At the r²SCAN level, CrSbSe in P2$_1$/c shows a magnetization M of 0.00 Bohr magnetons per atom.